DFT results

Sn₃Si₄C₃ (space group P1), neutral v_Si center (site 3 of 4), 30-atom cell; DFT-r2SCAN; largest host-atom relaxation distance: 1.912 Å
Au₇CuIn₂Sb₂ (space group Fmmm), Zn_Au center (6-fold site), 1 in 14; DFT (LDA) (remark: doubtful: it includes the strain energy of another functional's geometry); ΔE_sub: 0.4 eV
TiPo (space group P6₃/mmc), Sb_Po center, 1 in 18; DFT-r2SCAN (remark: doubtful: the cells may differ in a second way, such as a distortion that only some of them made, so their differences needn't come from the stated change); lattice parameter a: 3.927 Å; c-axis lattice parameter: 7.265 Å; mean dopant-site bond length (CN = 6): 2.698 Å; relative change in mean atomic volume: 2.888 %
YWN₂(0 0 1) surface (space group Pnma), 10.4 Å film; DFT-PBEsol; calculated energy band gap: 0.0 eV
YTaN₂ (space group R3̄m), S_N center, 1 in 14; MACE-MPA-0 (machine-learned potential); ΔE_sub: 1.3 eV
LiBaInCl₆(112̄0) surface (space group P312), 13.1 Å film; r2SCAN+SOC; EA: 3.9 eV
Sr₂ScPt₄Zn₃ (space group P4̄m2), neutral v_Sc center, 40-atom cell; DFT-PBEsol; electronic density of states near the Fermi level (within about 0.4 eV): 0.390 states/eV per atom
Ti₂AlO₅(0 0 1) surface (space group Cmcm), 9.7 Å film; BLYP+U; EA: 3.1 eV